{"compound": "C7H6Cl2N2S", "space_group": "P-1", "method": "r2SCAN+rVV10", "me* at 21° from a [m₀]": 2.3, "me* at 16° from [110] [m₀]": 5.0, "electron effective mass at 11° from the normal to the ab plane [m₀]": 19}
{"compound": "Hf2SbSe2", "space_group": "R-3m", "method": "r2SCAN+rVV10", "plasma energy ħω_p [eV]": 3.05, "RMS Fermi velocity [×10⁵ m/s]": 4.79, "resistivity–mean free path product (ρλ) [×10⁻¹⁶ Ω m²]": 25.8, "plasma frequency along the direction where it is lowest [eV]": 0.81, "highest plasma frequency ωp in any direction [eV]": 3.69, "electrical resistivity times electron mean free path (ρ·λ) for transport along the best axis [×10⁻¹⁶ Ω m²]": 17.7}
{"compound": "Tl3(HSeO4)(SeO4)", "space_group": "Cm", "method": "r2SCAN meta-GGA", "ΔEf [eV atom⁻¹]": -0.88}
{"compound": "Sc6TiSe8", "space_group": "Fm-3m", "method": "r2SCAN meta-GGA", "DOS at the Fermi level [per eV per atom]": 0.40}